First-principles data

KNa3Ga4Te8 (11-1) surface (space group P21, #4), against: water / band alignment in G0W0 (on r2SCAN's bands) (remark: from the mean of two faces 1.2 eV apart; about 0.3 eV more on a face of like energy) / margin for making oxygen at pH 7 by G0W0: 0.86 eV